Calculated properties

harmonic transition-state theory on optB88-vdW//rev-vdW-DF2 run on dissociation of adsorbed SiHF into adsorbed SiH and F on Ru(0001) (remark: the same calculation in rev-vdW-DF2 missed its lab check on barriers; a bond is so stretched that an adsorbate may be little more than its pieces; the barrier may be far too high, as the path may not begin at the reactant's lowest pose) finished: log10(k_f/s⁻¹) at 200 °C = -2.6, log10(k_f/s⁻¹) at 300 °C = 0.1, log10(k_f/s⁻¹) at 400 °C = 2.0
harmonic transition-state theory on rev-vdW-DF2 run on Mo(PF2)2(PF3)3(a) → Mo(PF2)2(PF3)2(a) + PF3(a) on the molybdenum (110) surface (remark: this method missed its lab check on barriers; a bond is so stretched that an adsorbate may be little more than its pieces; the barrier may be too low, as DFT didn't follow the whole path) finished: log10(k_f/s⁻¹) at 200 °C = 10.0, log10(k_f/s⁻¹) at 300 °C = 10.5, log10(k_f/s⁻¹) at 400 °C = 10.8